{"formula": "SiO₂(101) (α-cristobalite, 4.9 surface Cl/nm²)", "case": "methoxo(methyl)bis(methylcyclopentadienyl)hafnium adsorbed, supercell area of 1.63 nm²", "xc": "rev-vdW-DF2//r2SCAN+rVV10", "remark": "not checked against measurements", "molecular adsorption energy (negative if bound) [eV]": -0.57}
{"formula": "bare W(110) surface", "case": "Mo(CO)6 adsorbed on a full inhibitor layer of (dimethylamino)dimethyl(octyl)silane (bound by SiMe2(nOct)(NMe2) → SiC11H26N* + CH3*; 1.3 per nm²), less one molecule per cell,, supercell area of 1.48 nm²", "xc": "optB88-vdW//r2SCAN+rVV10", "remark": "not checked against measurements", "molecular adsorption energy (negative if bound) [eV]": -0.72}
{"formula": "bare Ru(0001) surface", "case": "tricarbonyl(trimethylenemethane)ruthenium adsorbed on a full inhibitor layer of 1-octanethiol (bound by OctSH → C8H17S* + ½ H2; 5.7 per nm²), less one molecule per cell,, supercell area of 1.57 nm²", "xc": "optB88-vdW//r2SCAN+rVV10", "remark": "not checked against measurements; the reference layer relaxed to a lower form", "molecular adsorption energy (negative if bound) [eV]": -0.47}
{"formula": "bare Cu(111) surface", "case": "TiI4 adsorbed on a full inhibitor layer of butanethiol (bound by BuSH → C4H9S* + ½ H2; 6.1 per nm²), less one molecule per cell,, supercell area of 1.48 nm²", "xc": "r2SCAN+rVV10", "remark": "not checked against measurements", "molecular adsorption energy (negative if bound) [eV]": -0.94}
{"formula": "clean TiN(100)", "case": "H2 adsorbed on a full inhibitor layer of methanethiol (bound by MeSH → CH3S* + ½ H2; 6.2 per nm²), supercell area of 1.78 nm²", "xc": "optB88-vdW//r2SCAN+rVV10", "remark": "r2SCAN+rVV10 missed its lab check on layers' densities and losses", "molecular adsorption energy (negative if bound) [eV]": -0.08}
{"formula": "Mo(110)-(2×1)-O (0.5 ML, threefold hollow sites)", "case": "bis(ethylcyclopentadienyl)ruthenium adsorbed on a full inhibitor layer of butanethiol (bound by BuSH → C4H9S* + ½ H2; 5.0 per nm²), supercell area of 1.82 nm²", "xc": "optB88-vdW//r2SCAN+rVV10", "remark": "not checked against measurements", "molecular adsorption energy (negative if bound) [eV]": -1.03}
{"formula": "clean, unfunctionalized surface of amorphous HfO₂", "case": "MoF6 adsorbed, supercell area of 1.19 nm²", "xc": "optB88-vdW//r2SCAN+rVV10", "remark": "not checked against measurements; a lower, reacted state exists; includes a rearrangement of the surface; one patch of a glass that a learned potential made", "molecular adsorption energy (negative if bound) [eV]": -2.63}
{"formula": "amorphous Al₂O₃ surface bearing 7.2 OH groups per nm²", "case": "MoO2Cl2 adsorbed on a full inhibitor layer of (dimethylamino)dimethyl(octyl)silane (bound by SiMe2(nOct)(NMe2) + H* → SiC10H23* + C2H7N; 2.7 per nm²), less one molecule per cell,, supercell area of 1.11 nm²", "xc": "r2SCAN+rVV10", "remark": "not checked against measurements; it binds more strongly between the inhibitors; one patch of a glass that a learned potential made; the slab has a lower form", "molecular adsorption energy (negative if bound) [eV]": -0.52}
{"formula": "Si(100)-(2×1), with one H on each dimer atom, carrying the product of Si-H* + Ru(C6H6)(chd) → Si-Ru(C6H6)(chd·H)*", "case": "H2 adsorbed, supercell area of 1.18 nm²", "xc": "rev-vdW-DF2//r2SCAN+rVV10", "remark": "not checked against measurements", "molecular adsorption energy (negative if bound) [eV]": -0.08}
{"formula": "disordered RuO₂ layer on Ru(0001), with 3.8 OH per nm² (a model of ruthenium's native oxide)", "case": "bis(ethylcyclopentadienyl)ruthenium adsorbed on a full inhibitor layer of acetylacetone (enol) (bound by Hacac + OH* → C5H7O2* + H2O; 2.5 per nm²), less one molecule per cell,, supercell area of 1.57 nm²", "xc": "rev-vdW-DF2//r2SCAN+rVV10", "remark": "not checked against measurements; its electronic state is in doubt; one patch of a glass that a learned potential made", "molecular adsorption energy (negative if bound) [eV]": -1.11}